Computed values

At the r2SCAN meta-GGA level, Ag2S (Pn-3m) shows a density of 5.269 g/cm³, a mean distance to the nearest neighbour of 2.332 Å, a lattice constant a of 5.385 Å and a mean distance from the Ag site to its 2 nearest neighbours of 2.332 Å. Experimentally, Ag2S (α, monoclinic, P21/c) has a density of 7.3 g/cm³.

According to DFT (PBEsol), C (Fd-3m) (-1% biaxial strain in the (001) plane) has a density of 3.609 g/cm³, a mean distance to the nearest neighbour of 1.531 Å, a shortest distance from C to its first shell of neighbours of 1.531 Å, a longest distance from C to its first shell of neighbours of 1.531 Å and a strain normal to the (001) plane of 0.267 %. In the lab, unstrained C (diamond, Fd-3m) shows a density of 3.513 g/cm³ (293 K, gem quality).

According to DFT (PBEsol), titanium tantalum carbide (TiTaC2) (#123) has a density of 10.04 g/cm³, a mean distance to the nearest neighbour of 2.182 Å, a lattice constant a of 3.097 Å, a lattice constant c of 4.363 Å and a mean distance from the Ti site to its 6 nearest neighbours of 2.187 Å.

According to DFT (PBEsol), the Pt-Cu-Al compound PtCuAl3 (#156) has a density of 7.354 g/cm³, a mean distance to the nearest neighbour of 2.477 Å, a lattice constant a of 4.196 Å, a lattice constant c of 5.028 Å and a mean distance from the Pt site to its 11 nearest neighbours of 2.645 Å.

At the DFT (PBEsol) level, scandium gallium aluminum nitride (ScGaAl2N4) (#82) shows a density of 4.025 g/cm³, a mean distance to the nearest neighbour of 1.929 Å, a lattice constant a of 4.548 Å, a lattice constant c of 8.964 Å and a mean distance from the Sc site to its 4 nearest neighbours of 2.069 Å.

According to DFT (PBEsol), Zn3HgSe4 (P-43m) has a density of 6.184 g/cm³, a mean distance to the nearest neighbour of 2.476 Å, a lattice constant a of 5.762 Å, a mean distance from Zn to its 4 nearest neighbours of 2.455 Å and a mean distance from Hg to its 4 nearest neighbours of 2.625 Å.

At the DFT (PBEsol) level, Ni3Si (Pm-3m) (-2.4% uniaxial strain along [110]) shows a density of 8.270 g/cm³, a mean distance to the nearest neighbour of 2.389 Å, a shortest distance from Si to its first shell of neighbours of 2.389 Å, a longest distance from Si to its first shell of neighbours of 2.452 Å and a mean transverse strain of 0.657 %. When unstrained Ni3Si (Pm-3m) is measured, the density is 7.857 g/cm³ (X-ray).

According to DFT (PBEsol), AgCuAl (F-43m) has a density of 6.646 g/cm³, a mean distance to the nearest neighbour of 2.525 Å, a lattice constant a of 5.831 Å and a mean distance from the Ag site to its 4 nearest neighbours of 2.525 Å.

According to DFT (PBEsol), titanium molybdenum silicide (TiMoSi) (#109) has a density of 6.026 g/cm³, a mean distance to the nearest neighbour of 2.432 Å, a lattice constant a of 4.914 Å, a lattice constant c of 7.847 Å and a mean distance from the Si site to its 6 nearest neighbours of 2.488 Å.

According to DFT (PBEsol), AlB2-type ZrB2 (#191) has a density of 6.199 g/cm³, a mean distance to the nearest neighbour of 2.057 Å, a lattice constant a of 3.155 Å, a lattice constant c of 3.506 Å and a mean distance from the Zr site to its 12 nearest neighbours of 2.528 Å. As measured, ZrB2 (P6/mmm) has a density of 6.1 g/cm³ (hexagonal, hP3) and a = 3.169, c = 3.53 Å (hexagonal).

At the DFT (PBEsol) level, otavite (CdCO3) (#167) shows a density of 4.983 g/cm³, a mean distance to the nearest neighbour of 1.495 Å, a lattice constant a of 4.960 Å, a lattice constant c of 16.18 Å and a mean distance from Cd to its 6 nearest neighbours of 2.297 Å. Experiment gives CdCO3 (R-3c) a density of 5 g/cm³ (otavite) and a = 4.923, c = 16.287 Å (calcite type).

At the DFT (PBEsol) level, CsCl-type AgLi (#221) shows a density of 6.340 g/cm³, a mean distance to the nearest neighbour of 2.693 Å, a lattice constant a of 3.110 Å and a mean distance from the Li site to its 8 nearest neighbours of 2.693 Å. As measured, AgLi (Pm-3m) has a density of 5.99 g/cm³ (CsCl type) and a = 3.17 Å (β, cP2).